Calculated properties

r²SCAN predicts that an O atom (bonded to 3 In and 1 Zn; 2.92 Å from the defect) at an O vacancy holding one H (charge +1; as H on metal; the missing O was bonded to 3 In and 1 Zn; nearest metals Zn at 2.0 Å, In at 2.1 Å, In at 2.2 Å, In at 2.8 Å and In at 3.5 Å) in amorphous In-Zn-O with In:Zn = 2:1 (remark: not checked against measurements; a learned potential made the glass; without the cell's charged background, about 0.2 eV higher per unit of positive charge; with the core hole its sign may differ) has an initial-state O 1s core-level binding energy shift relative to the O average in the defect-free film of 0.11 eV and an O 1s binding energy shift in the initial-state approximation, relative to the same atom without the defect of 0.17 eV.

r²SCAN gives an O atom (bonded to 2 Ga and 1 Zn; 3.73 Å from the defect) at interstitial H (charge -1; as H on metal; nearest metals Zn at 1.7 Å, Zn at 1.8 Å, Zn at 1.9 Å, Ga at 3.5 Å and In at 3.5 Å) in amorphous oxide with a metal composition of In:Ga:Zn = 2:1:3 (remark: not checked against measurements; a learned potential made the glass; usually not the lowest form at this charge; includes a lasting rearrangement of the glass; without the cell's charged background, about 0.2 eV higher per unit of positive charge; with the core hole its sign may differ) an initial-state O 1s core-level binding energy shift relative to the O average in the defect-free film of -0.33 eV and an O 1s binding energy shift in the initial-state approximation, relative to the same atom without the defect of -0.06 eV.